Simulation summary

Q: What does r²SCAN molecular dynamics give for the recoil ejection of Br from the surface of clean Cu(111) + 6.1 Br/nm² (3.639 eV Br recoil perpendicular to and away from the surface, outermost site, 3 Br–Cu surface bonds, cell area 0.66 nm², 0 K, one run)?
A: The largest force drawing Br back toward the surface is 1.78 eV/Å, the displacement of Br along the outward surface normal at the maximum restoring force is 0.68 Å, the polar angle of the outgoing velocity as the Br comes free is 0 deg, the surface-parallel component of the Br kinetic energy at escape is 0.00 eV, the substrate kinetic energy as the bromine atom escapes from the surface is 0.12 eV and the maximum displacement magnitude among slab atoms when the Br recoil has just cleared the surface is 0.20 Å.